{"formula": "Na4Ag2Br3Cl3", "sg": "Amm2", "xc": "r²SCAN+D3(BJ)-ATM", "orientationally averaged electronic relative permittivity ε_r,∞": 3.249, "isotropically averaged refractive index n(λ → ∞)": 1.802}
{"formula": "BiBa₆Sb₂Br₃", "sg": "C2/m", "xc": "DFT-r2SCAN", "remark": "doubtful", "orientationally averaged electronic relative permittivity ε_r,∞": 5.982, "isotropically averaged refractive index n(λ → ∞)": 2.446}
{"formula": "Be₂TeSe", "sg": "Cmmm", "xc": "HLE16", "orientationally averaged electronic relative permittivity ε_r,∞": 5.418, "isotropically averaged refractive index n(λ → ∞)": 2.328}
{"formula": "TlBaSb", "sg": "Cmc2₁", "xc": "DFT-PBEsol", "remark": "doubtful", "orientationally averaged electronic relative permittivity ε_r,∞": 14.62, "isotropically averaged refractive index n(λ → ∞)": 3.824}